{"compound": "L12 lanthanum tristannide", "space_group": "Pm-3m, #221", "method": "WC", "density of states within about 0.4 eV of the Fermi level [states/eV per atom]": 0.556}
{"compound": "orthorhombic SrFe₂As₂ (strontium iron arsenide)", "space_group": "Fmmm, #69", "method": "DFT (LDA)", "density of states within about 0.4 eV of the Fermi level [states/eV per atom]": 0.731}
{"compound": "tetragonal ZrAl", "space_group": "P4/mmm, #123", "method": "DFT-PBEsol", "density of states within about 0.4 eV of the Fermi level [states/eV per atom]": 0.728, "shear modulus (Hill average) [GPa]": 58.77, "Young's modulus (Hill average) [GPa]": 149.8, "highest zone-centre vibration of the computed cell [cm⁻¹]": 312.6, "Poisson's ratio (Hill average)": 0.275, "longitudinal speed of sound in a polycrystal [km/s]": 6.017}
{"compound": "rock-salt lanthanum monophosphide", "method": "DFT-PBE", "density of states within about 0.4 eV of the Fermi level [states/eV per atom]": 0.139}